First-principles data

compound & symmetry & case & functional & remark & result & measured \\
\hline
1T-TiSe2 & P-3m1 & - & DFT-PBEsol & doubtful: it includes the strain energy of another functional's geometry & E$_f$ -1.14 eV per atom & - \\
monoclinic SiSe$_2$ & C2/c, #15 & - & r²SCAN+D3(BJ) & - & a-axis lattice constant 8.329 angstrom; b-axis length 9.676 angstrom; c-axis lattice parameter 5.840 angstrom; crystal density 3.678 g/cm^3; ⟨d$_{NN}$⟩ 2.281 angstrom; average distance from Si to its 4 nearest neighbors 2.281 angstrom & SiSe2 (phase not stated): density 3.665 g/cm³ \\
monoclinic ordered In$_{0.5}$Ga$_{0.5}$Se & Cm, #8 & - & SevenNet-0+D3(BJ) (machine-learned potential) & - & E$_f$ -0.53 eV per atom & - \\
rutile MgF$_2$ & - & $\mathrm{V_{Mg}}^{0}$ center, 24-site supercell & PBEsol+D3(BJ) & doubtful & net spin magnetic moment per cell 1.999 μ_B; maximum spin magnetic moment on a single atom 0.312 μ_B & - \\
hexagonal NaBeAs & P6$_3$/mmc, #194 & - & HSEsol & - & calculated lowest direct band-gap energy E$_{dir}$ 2.172 eV & - \\
NaLiAl2O4 & C2/m & (010) surface, 4.3 Å film & DFT-PBEsol & - & E$_{vac}$ − E$_{VBM}$ 4.98 eV & - \\
cubic NbC (110) & F$\bar{4}$3m, #216 & t$_{film}$ = 3.4 Å & rev-vdW-DF2 & - & D(E) averaged from about 0.2 eV below to about 0.2 eV above E$_F$ 1.063 states/eV per atom & - \\
trigonal ZrPtSe$_3$Te & P3m1, #156 & $\mathrm{V_{Pt}}^{0}$ center, 24-site supercell & PBE+D3(BJ) & - & D(E) averaged from about 0.4 eV below to about 0.4 eV above E$_F$ 0.345 states/eV per atom & - \\
orthorhombic HfTiGe$_2$O$_8$ & Immm, #71 & - & DFT (r2SCAN) & - & hole conductivity effective mass (directional harmonic mean) 1.744 m_0; highest Gamma-point phonon wavenumber of the calculated cell 840.5 cm^-1; formation energy referenced to the Cmmm phases of TiGeO$_4$ and HfGeO$_4$ 6.007 meV per atom & - \\
rock-salt TiN (001) & - & t$_{film}$ = 4.2 Å & DFT-PBEsol & - & D(E) averaged from about 0.2 eV below to about 0.2 eV above E$_F$ 0.539 states/eV per atom & - \\
orthorhombic GeSn$_2$SiO$_8$ & Pmmm, #47 & - & DFT (LDA) & - & V/N 10.0 Å³ per atom & - \\
tetragonal Sr$_2$TiNbO$_6$ & P4/mmm, #123 & $\mathrm{V_{O}}^{0}$ center (next to 1 Nb and 1 Ti), 30-site supercell & DFT (LDA) & - & mean outward NN displacement Δr around the defect -0.012 angstrom; maximum displacement of a host atom from its unrelaxed position 0.166 angstrom & - \\
stishovite (SiO$_2$) & P4$_2$/mnm, #136 & (110) face, t$_{film}$ = 8.9 Å & PBE+D3(BJ) & - & surface energy per unit area 1.75 J/m2 & SiO2 (amorphous): mean surface energy 0.259 J/m² (296 K, surface in air, HF solution calorimetry) \\
monoclinic ordered Zr$_{0.2}$Ti$_{0.8}$N & C2/m, #12 & $\mathrm{Sn_{Ti}}$ center (site 2 of 2), 1 of 12 replaced & DFT (r2SCAN) & - & D(E) averaged from about 0.4 eV below to about 0.4 eV above E$_F$ 0.387 states/eV per atom & - \\
orthorhombic Au$_2$O$_3$ (010) & Fdd2, #43 & t$_{film}$ = 9.6 Å & HSE06@PBE & - & E$_{vac}$ − E$_{VBM}$ 7.48 eV & - \\
Ti2HfCN2 & I4/mmm & - & revPBE & doubtful: it includes the strain energy of another functional's geometry & E$_f$ -1.47 eV per atom & - \\
monoclinic Mn$_2$P$_2$As$_3$Br$_2$Cl & Cm, #8 & - & vdW-DF-cx & doubtful: it includes the strain energy of another functional's geometry & formation energy referenced to the P31m phases of Mn$_2$P$_2$As$_3$Cl$_3$ and Mn$_2$P$_2$As$_3$Br$_3$ 0.996 meV per atom & - \\
cubic Ba$_2$CaMoO$_6$ & Fm$\bar{3}$m, #225 & - & DFT-PBE & - & calculated lowest direct band-gap energy E$_{dir}$ 2.196 eV & - \\
tetragonal CdZn$_2$S$_3$ & I$\bar{4}$m2, #119 & $\mathrm{V_{S}}^{0}$ center (next to 4 Zn), 30-site supercell & DFT (r2SCAN) & - & mean outward NN displacement Δr around the defect -0.220 angstrom; maximum displacement of a host atom from its unrelaxed position 0.553 angstrom & - \\
tetragonal HfTaC$_2$ (110) & P4/mmm, #123 & t$_{film}$ = 11.3 Å & DFT-PBEsol & - & D(E) averaged from about 0.2 eV below to about 0.2 eV above E$_F$ 0.312 states/eV per atom & - \\
orthorhombic ordered Ga$_{0.25}$Al$_{0.75}$N (100) & Pmn2$_1$, #31 & t$_{film}$ = 7.8 Å & DFT-PBE & - & E$_{vac}$ − E$_{CBM}$ 3.23 eV & - \\
orthorhombic WMoGe$_2$Si$_2$ (010) & Amm2, #38 & t$_{film}$ = 7.0 Å & PET-OMAD-S (machine-learned potential) & - & surface energy per unit area 1.95 J/m2 & - \\
rhombohedral BaTiO$_3$ & - & $\mathrm{N_{O}}$ center, 1 of 21 replaced & r²SCAN+rVV10 & - & net spin magnetic moment per cell 1 μ_B; maximum spin magnetic moment on a single atom 0.616 μ_B & - \\
trigonal MgLaGa & P31m, #157 & $\mathrm{Sn_{Mg}}$ center, 1 of 9 replaced & DFT-PBEsol & - & D(E) averaged from about 0.4 eV below to about 0.4 eV above E$_F$ 0.612 states/eV per atom & - \\